First-principles data

Calculations on an interstitial hydrogen atom (H_i) in Mg5Pd (P-62m, No. 189) with r2SCAN meta-GGA yield a difference in total cell magnetic moment (with minus without one interstitial H atom) of 0.00 μ_B.

Calculations on an interstitial hydrogen atom (H_i) in monoclinic Ga2Se3 with rev-vdW-DF2 yield a difference in total cell magnetic moment (with minus without one interstitial H atom) of 0.00 μ_B.

Calculations on an interstitial hydrogen atom (H_i) in LaMg4Ge2 (P42/mnm, No. 136) with r2SCAN meta-GGA yield a difference in total cell magnetic moment (with minus without one interstitial H atom) of 0.00 μ_B.